Within HSE06 (partly with r2SCAN force constants) + T-matrix and Boltzmann transport, substitutional Cu on the Ga site in beta-gallium oxide in No. 12 (1 × 10²⁰ neutral defects per cm³ on octahedral gallium sites, 2 unpaired spins each, mean over crystal directions) (remark: the same calculation in r2SCAN missed its lab check; leaves out scattering by the defect's spin or reorientation) is found to have a LTC at room temperature with a 20 nm boundary MFP of 5.51 W/(m K), a LTC at room temperature with a 100 nm boundary MFP of 8.84 W/(m K) and a LTC at room temperature with a 1000 nm boundary MFP of 13.2 W/(m K). Within PBEsol (partly with r2SCAN force constants) + T-matrix and Boltzmann transport, substitutional Ge on the C site in 4H-silicon carbide in No. 186 (hexagonal C position in the 4H lattice, charge q = +2, 2 unpaired e⁻, free-carrier scattering omitted, defects at 1E20/cm3, directional avg.) (remark: the same calculation in r2SCAN missed its lab check on dopants that give free carriers; the defect's scattering is probably a little low; leaves out scattering by the defect's spin or reorientation; rough, as its electronic state depends on the k-points; the force constants are rough; sensitive to a small gap between the defect's levels) is found to have a LTC at room temperature with the defect modelled solely by changes in interatomic force constants of 98.7 W/(m K). Substitutional As on the O site in MgO (magnesium oxide) (1×10²⁰ cm⁻³ of defects in the -1 charge state, neglecting phonon-carrier scattering) was studied in PBEsol (partly with r2SCAN force constants) + T-matrix and Boltzmann transport (remark: the same calculation in r2SCAN missed its lab check on dopants that give free carriers; the defect's scattering is probably a little low), where its LTC at room temperature with a 20 nm boundary MFP equals 14.3 W/(m K), its LTC at room temperature with a 100 nm boundary MFP equals 21.0 W/(m K) and its LTC at room temperature with a 1000 nm boundary MFP equals 27.7 W/(m K). Within r2SCAN + T-matrix and Boltzmann transport, interstitial N in α-Al2O3 in R-3c (charge -3, no free-carrier scattering, 1e20 defects/cm³) (remark: this method missed its lab check on dopants that give free carriers; the defect's scattering is probably a little low) is found to have a lattice thermal conductivity perpendicular to the c axis at room temperature of 28.3 W/(m K) and a phonon thermal conductivity parallel to the c-axis at room temperature of 28.5 W/(m K). Within HSE06 (partly with r2SCAN force constants) + T-matrix and Boltzmann transport, substitutional Ta on the Ga site in ZnInGaO4 (indium gallium zinc oxide) in No. 160 (ordered structure, charge state +2, phonon-carrier scattering neglected, defect concentration 1×10²⁰ cm⁻³, directionally averaged) (remark: the same calculation in r2SCAN missed its lab check on dopants that give free carriers; the real, disordered material conducts heat much less well) is found to have a LTC at room temperature with the defect modelled solely by its mass difference ΔM of 21.9 W/(m K). Substitutional Nb on the Si site in zinc blende GeSi in No. 216 (ordered cell, defect charge -1, 2S = 2, no phonon scattering by free carriers) was studied in r2SCAN + T-matrix and Boltzmann transport (remark: this method missed its lab check on dopants that give free carriers; leaves out scattering by the defect's spin or reorientation; the real, disordered material conducts heat much less well), where its κ_lat(300 K) at a defect concentration of 1×10¹⁷ cm⁻³ equals 127 W/(m K), its lattice thermal conductivity at room temperature for a defect concentration of 1 × 10¹⁸ cm⁻³ equals 119 W/(m K), its lattice heat conductivity for 1 × 10¹⁹ defects per cubic centimeter at room temperature equals 87.2 W/(m K), its 300 K lattice thermal conductivity at a defect density of 1E20 cm-3 equals 42.1 W/(m K) and its lattice thermal conductivity κL (300 K, 1e21 defects/cm³) equals 15.4 W/(m K). Within r2SCAN + T-matrix and Boltzmann transport, substitutional Na on the Si site in β-silicon nitride (q = -3, defect density 1×10²⁰ cm⁻³, without phonon-carrier scattering, orientational average) (remark: this method missed its lab check on dopants that give free carriers; this method makes the pure crystal's conductivity far too high) is found to have a LTC at room temperature with the defect modelled solely by its mass difference ΔM of 202 W/(m K). A substitutional In atom in cubic diamond (carbon) (1×10²⁰ cm⁻³ of defects in the -1 charge state, neglecting phonon-carrier scattering) was studied in HSE06 (partly with r2SCAN force constants) + T-matrix and Boltzmann transport (remark: the same calculation in r2SCAN missed its lab check on dopants that give free carriers; from a small supercell, whose images affect the defect strongly), where its LTC at room temperature with the defect modelled solely by its mass difference ΔM equals 571 W/(m K) and its LTC at room temperature with the defect modelled solely by changes in interatomic force constants equals 960 W/(m K).